DFT results

formula	symmetry	system	functional	remark	result
SnSiS2Se2	Pm	sheet, 2 layers	DFT-HSE06	doubtful	electron affinity (EA) 5.2 eV
NbS2Se2W	P3m1, No. 156	substitutional N impurity at the S site (N_S) (next to 3 Nb), 1/8 substitution	PBE+D3(BJ)	-	cell parameter a 3.271 angstrom; cell parameter along the c axis 12.39 angstrom; average nearest-neighbor distance at the 3-coordinate dopant site 2.005 angstrom; volume change per atom -0.602 %
Cl2F4Zr3	-	free-standing 2D crystal	DFT-PBEsol	-	highest Γ-point phonon frequency of the simulation cell 461.8 1/cm
AsGePZn	I212121, No. 24	-	PET-OMat-S (machine-learned potential)	-	formation energy -0.2 eV per atom
δ-Al3Pd2	P-3m1, No. 164	substitutional Ni impurity at the Pd site (Ni_Pd), 1/12 substitution	MS2	-	density of states within about 0.4 eV of the Fermi energy 0.251 states/eV per atom
Li2MnN2	P-3m1	neutral Mn vacancy, 45-atom cell	DFT-r2SCAN	-	avg. 1NN radial relaxation around the defect (+ outward, − inward) 0.154 angstrom; maximum host-atom displacement 0.254 angstrom
BaSSb2Ti2	P4/mmm, No. 123	-	DFT-PBEsol	-	density of states within about 0.4 eV of the Fermi energy 0.881 states/eV per atom; electron spin polarization in an energy window around EF 19.68 %; maximum local spin moment 0.522 Bohr magnetons
monoclinic hafnium dioxide(001) surface	-	10.3 Å slab	DFT (LDA)	doubtful: it includes the strain energy of another functional's geometry	surface formation energy 2.0 J/m^2
CoNiSi3V	R3m, No. 160	substitutional Mn impurity at the vanadium site (Mn_V), 1/4 substitution	DFT-PBEsol	doubtful: the moment doesn't fit the electron count, so bands are partly filled on this k-mesh	total magnetization of the cell 2.904 Bohr magnetons; maximum local spin moment 2.920 Bohr magnetons
1T-HfSe2	P-3m1	sheet, 4 layers	PBE0@PBE	-	ionisation energy 6.2 eV
body-centered cubic elemental potassium	-	-	DFT-PBEsol	-	density of states within about 0.2 eV of the Fermi energy 0.725 states/eV per atom; Fermi-surface average of vF 8.382 10⁵ m/s
tantalum monoarsenide	-	(100)-oriented film, thickness ≈ 9 Å, Si substituted for the outermost As	RPBE	-	work function Φ 4.2 eV
InN4ScY2	C2/m, No. 12	substitutional Mg impurity at the In site (Mg_In), 1/4 substitution	DFT-PBEsol	-	substitutional energy -0.7 eV
AlCuRu(110) surface	F-43m, No. 216	4.0 Å slab	PET-OMAD-S (machine-learned potential)	-	surface formation energy 1.5 J/m^2
N4O3Sc2Si3	P-421m, No. 113	-	revPBE	doubtful: it includes the strain energy of another functional's geometry	formation energy -1.8 eV per atom
Mg3SSe2(10-10) surface	P-3m1, No. 164	6.6 Å slab	DFT-PBEsol	-	ionisation energy 4.2 eV